DFT results

the third transition state in the aqueous cleavage of the Si-O bond of Si(OSiH3)F2-OSiH3 (a cluster model of SiO2) by water (helped by H2PO4⁻), 3 further explicit waters, etchant at 1 mol/L, associative path; at this point: H transfer | B3LYP-D4/C-PCM | internuclear distance of the scissile Si–O bond to the leaving group: 1.841 Å | magnitude of the imaginary frequency ν‡: 610 cm⁻¹
I atom elimination from SiFI2 upon gas-phase electron capture to leave the SiFI⁻ anion | B2GP-PLYP-D3(BJ)//ωB97X-D3(BJ) (remark: not checked against measurements) | thermochemical threshold at 0 K: 0.32 eV
SiH3N(C(CH3)(NCH3))(CH3) adsorbed on Sc/Si-terminated ScSi(010) (axes c < a < b) | detailed balance with unit sticking on RPBE//rev-vdW-DF2 (remark: the same calculation in rev-vdW-DF2 missed its lab check on binding energies) | log10 k_des(200 °C) in s⁻¹: 10.9 | log10 k_des(300 °C) in s⁻¹: 12.5 | log10 k_des(400 °C) in s⁻¹: 13.6
aqueous cleavage of the Si-O bond of SiF-O at a corner of the cage Si4O6, whose other corners bear H (a cluster model of SiO2) by H3PO4, 3 extra explicit H2O, [etchant] = 1 M, associative alternative to the lowest pathway found | ωB97M-V/C-PCM//B3LYP-D4 (remark: this method missed its lab check) | ΔG‡(25 °C, largest rise from reactants or any earlier minimum): 44.3 kJ mol⁻¹
non-crystalline InGaZnO4, O atom (bonded to 3 In and 1 Zn at 1.92 to 2.32 Å), non-defective cell, melt-quench realization 2 | HSE06 on r2SCAN geometries (remark: such values missed their lab check; a learned potential made the glass) | ¹⁷O quadrupole coupling C_Q (eQV_zz/h): 5.08 MHz
Al2Sc in Fd-3m, random distribution of Al on the Sc sublattice, concentration 18% on the scandium sublattice, 5.9 per 100 sites overall, frozen ions, orientationally averaged | PBEsol + Kubo-Greenwood (remark: not checked against measurements) | residual resistivity ρ_0: 69.1 μΩ cm | ratio of residual resistivity ρ_0 to defect content: 12 μΩ cm per % of sites
diamond cubic Si in Fd-3m, Ta on Si's site, charge -1, 2 unpaired electrons | DFT-HSE06 (remark: from a small supercell, whose images affect the defect strongly) | isotropic on-site force constant of Ta: 15.8 eV/Å²
gas-phase reaction InBr3(CO) → InBr3 + CO | ωB97M-V//PBE0-D3(BJ) (remark: this method missed its lab check) | BDE at 298 K: 26.7 kJ mol⁻¹ | reaction Gibbs free energy at 298 K and 1 bar: -10 kJ mol⁻¹ | reaction Gibbs free energy at 500 K and 1 bar: -37 kJ mol⁻¹ | reaction Gibbs free energy at 700 K and 1 bar: -63 kJ mol⁻¹
the gas-phase oxidative addition Mo(CH2CHCH2)Cp(CO) + SiH2Cl2 → MoH(CH2CHCH2)(SiHCl2)Cp(CO) | r2SCAN-D4//ωB97X-D3(BJ) (remark: the same calculation in ωB97M-V missed its lab check on activation energies) | enthalpy change at 298 K from the separated reactants to the singlet activated complex of step 2 of 2: 4.2 kJ mol⁻¹
the reaction Al(N(CH3)2)3Cl* → Al(N(CH3)2)3* + Cl* on Al/Co-terminated CoAl(110) | optB88-vdW//rev-vdW-DF2 (remark: the same calculation in rev-vdW-DF2 missed its lab check) | activation barrier relative to the adsorbed reactant: 0.54 eV
O-site F at the (11-20) 180° domain boundary in R3c LiNbO3, for the Y wall, with a charge-+1 defect at (0.875, 0.25, 0.625) in rhombohedral coordinates of the non-polar parent and a wall defect density of 1 per 82 Å² | PBEsol on r2SCAN+rVV10 geometries (remark: not checked against measurements) | pristine-wall migration barrier for the same area of wall: 0.172 eV
amorphous Al2O3 with 7.2 OH per nm², reaction MoOF4 → MoOF3* + F* at a full inhibitor layer of aniline (bound by aniline + OH* → C6H6N* + H2O; 4.5 per nm²), 1.11 nm² cell, gas at 10 Pa | transition-state theory on rev-vdW-DF2//r2SCAN+rVV10 (remark: not checked against measurements; from a constrained structure, not a true saddle; one patch of a glass that a learned potential made; the slab has a lower form; the top may be a constrained point on the way into the layer; with estimated vibrations) | log10 of the forward rate constant from the adsorbed state (s⁻¹) at 400 °C: 2.0
OH-terminated a-WO3 (4.1 OH/nm²) as a model for tungsten native oxide, reaction O-H* + MoCl5 → O-MoCl4* + HCl at a full inhibitor layer of bis(dimethylamino)dimethylsilane (bound by SiMe2(NMe2)2 + 2 H* → SiC4H13N* + C2H7N; 2.0 per nm²), less one molecule per cell,, surface cell area 1.46 nm² | r2SCAN+rVV10 (remark: not checked against measurements; a product has no bond to the surface, and might desorb; a surface atom is drawn up, over an unknown barrier; one patch of a glass that a learned potential made) | adsorbed-product state energy with respect to the isolated reactants: -1.63 eV | ΔE_rxn (separated reactants → separated products): -1.35 eV
wurtzite Al0.67Sc0.33N alloyed with B at 8.33% of the cation sites, uniform switching path through layered-hexagonal, (0001) film, ε_biax = -1%, one quasirandom Al28Sc16B4N48 cell | r2SCAN+rVV10 | volume per cation at the transition state: 20.39 Å^3 | axial ratio c/a at the transition state: 1.420 | calculated band gap (at the transition state): 1.80 eV
4H-silicon carbide in P6_3mc, I on the C site (I_C), 4H polytype, C(h) site, q = +3, no phonon-carrier scattering, defect concentration 1×10²⁰ cm⁻³, directionally averaged | HSE06 (partly with r2SCAN force constants) + T-matrix and Boltzmann transport (remark: the same calculation in r2SCAN missed its lab check on dopants that give free carriers; the defect's scattering is probably a little low; from a small supercell, whose images affect the defect strongly) | κ_L (300 K, boundary MFP 20 nm): 23.8 W/m·K | κ_L (300 K, boundary MFP 100 nm): 47.4 W/m·K | κ_L (300 K, boundary MFP 1000 nm): 73.5 W/m·K
niobium trialuminide in I4/mmm, vacancies created by randomly removing Al atoms, D0₂₂-type, defect concentration 4% on the aluminum sublattice, 3.1 per 100 sites overall | r2SCAN on PBEsol geometries | rough proportion of the projected density of states (PDOS) at the Fermi energy due to aluminum: 5 % | rough proportion of the projected density of states (PDOS) at the Fermi energy due to niobium: 95 %
β-Si3N4 (0001) facet functionalized with NH2 at 6.0/nm² and NH at 6.0/nm², surface N atom (bonded to H and Si, and to Si of the adsorbate; donating an H bond to N; 0.1 Å above the adsorbate-free surface's top heavy atom) beside the adsorbed product of the step N-H* + SiH(NMe2)3 → N-SiH(NMe2)2* + HNMe2, θ = 0.67 nm⁻² | r2SCAN on r2SCAN+rVV10 geometries (remark: the product may have lower forms) | Bader charge on N in the ground state: -2.01 e | net Bader charge of the core-ionized nitrogen atom, core-hole charge included: -1.59 e
the gas-phase dissociative electron attachment e⁻ + CH2CHO → CH2=C=O⁻ + H, parent molecule: vinoxy radical | PBE0-D3(BJ)//ωB97X-D3(BJ) (remark: not checked against measurements) | thermochemical threshold at 0 K: 1.78 eV
unsupported (011) nanosheet comprising 8 cationic layers of orthorhombic Pca21-Hf0.5Zr0.5O2, adsorbate-free, polar axis c, Hf and Zr ordered in alternate layers, +/− faces defined by the as-cleaved polarization | r2SCAN+rVV10 (remark: not checked against measurements; the film left that phase as it relaxed, and what it became depends on the search) | mean cation q_Bader (cation layer 1 from the +P face): 2.61 e | mean cation q_Bader (cation layer 2 from the +P face): 2.64 e | mean cation q_Bader (cation layer 3 from the +P face): 2.65 e | mean cation q_Bader (cation layer 4 from the +P face): 2.66 e | mean cation q_Bader (cation layer 5 from the +P face): 2.66 e | mean cation q_Bader (cation layer 6 from the +P face): 2.65 e
a Si dangling bond (backed by two Si and one O) near the interface of HfO2/nitrided SiO2 on Si(001), 0.4 Å into the Si from interface 1, the upper (001) face of Si against SiO2 | TASK (remark: one site in one model; the same calculation in HSE06 failed its lab check) | thermodynamic transition level ε(0/-1) relative to the Si valence band maximum: 0.94 eV
loss of H⁻ from SiHBr2I on gas-phase electron attachment to leave neutral SiBr2I | ωB97M-V//ωB97X-D3(BJ) (remark: not checked against measurements) | thermochemical threshold at 0 K: 2.92 eV
ZrAu3 in Pmmn, in the setting with a < b | TASK (remark: not checked against measurements) | areal ballistic conductance for transport normal to the (111) plane: 0.527 ×10¹⁵ S/m² | mean ballistic G/A, averaged over all planes: 0.547 ×10¹⁵ S/m²
gaseous ZnHEt, name: ethylhydridozinc | ωB97M-V//ωB97X-D3(BJ) | C 2p AO contribution to the ionized MO (vertical ionization): 58 % | H 1s AO contribution to the ionized MO (vertical ionization): 33 % | proportion of the orbital vacated on vertical ionisation lying outside the occupied shells of the free atoms: 4 % | RMS radius of the vertically ionized orbital: 1.9 Å
gas-phase protolysis Rh(CH2CHCHCH2)Cp + HCOOH → Rh(CH2CHCHCH2)(HCOO) + CpH | ωB97X-D3(BJ) | ΔS‡(298 K, 1 bar) relative to separated reactants on the singlet surface: -171.1 J/(mol K) | ZPVE term in the enthalpy barrier for the singlet channel with respect to infinitely separated reactants: -12.3 kJ mol⁻¹